compound & symmetry & case & method & remark & result \\
\hline
Cd$_{3}$HgS$_{4}$ & #156 & -1% [11-20] uniaxial strain & DFT (r2SCAN) & - & hole effective mass (harmonic mean over directions) 0.313 m0; strain energy E$_{s}$ 0.441 meV/atom; longitudinal stress in uniaxial tension (+) or compression (−) -0.467 GPa \\
Ge$_{2}$SeTe & - & isolated sheet, in-plane ε$_{xx}$ = ε$_{yy}$ = +0.5% & DFT (r2SCAN) & - & hole effective mass (harmonic mean over directions) 0.159 m0 \\
HfZrO$_{4}$ (HZO) & #11 & (010) biaxial strain, ε = -0.5% & WC & doubtful: the differences between the cells may be largely numerical noise or rounding & hole effective mass (harmonic mean over directions) 1.201 m0 \\
Ga2Al2AsP3 & Fmm2 & +2% uniaxial strain along [010], other dimensions held & DFT-PBE & - & hole effective mass (harmonic mean over directions) 0.234 m0; strain energy E$_{s}$ 3.789 meV/atom; longitudinal stress in uniaxial tension (+) or compression (−) 2.769 GPa \\
TaNbO$_{5}$ & #6 & +3% uniaxial deformation along [001], cell otherwise fixed & vdW-DF-cx & doubtful & hole effective mass (harmonic mean over directions) 2.123 m0 \\
CdZnS$_{2}$ & #156 & (11-20) biaxial strain, ε = +1.5% & DFT (LDA) & - & hole effective mass (harmonic mean over directions) 0.430 m0; strain energy E$_{s}$ 3.427 meV/atom; average in-plane normal stress (+ tensile, − compressive) 1.719 GPa \\
Zn$_{2}$SnSiO$_{6}$ & #146 & - & DFT-PBE & - & hole effective mass (harmonic mean over directions) 2.172 m0; G$_{H}$ 34.08 GPa; Hill Young's modulus E$_{H}$ 93.59 GPa; elastic modulus C$_{11}$ 295.6 GPa; elastic modulus C$_{12}$ 118.0 GPa \\
scheelite-type silver pertechnetate & #88 & +3% uniaxial deformation along [001], cell otherwise fixed & r2SCAN+SOC & - & hole effective mass (harmonic mean over directions) 2.480 m0; strain energy E$_{s}$ 2.284 meV/atom; longitudinal stress in uniaxial tension (+) or compression (−) 1.697 GPa \\
calomel (mercurous chloride) & - & (100) biaxial strain, ε = +1% & DFT (r2SCAN) & doubtful & hole effective mass (harmonic mean over directions) 1.410 m0 \\
Sc$_{5}$InN$_{6}$ & #12 & - & DFT-PBEsol & - & hole effective mass (harmonic mean over directions) 0.398 m0; G$_{H}$ 145.9 GPa; Hill Young's modulus E$_{H}$ 354.5 GPa \\
CdZn$_{3}$Se$_{4}$ & #8 & at p = 12 GPa & PBE+D3(BJ) & - & hole effective mass (harmonic mean over directions) 0.299 m0 \\
TiSn$_{3}$S$_{8}$ & #166 & - & DFT (r2SCAN) & - & hole effective mass (harmonic mean over directions) 0.847 m0 \\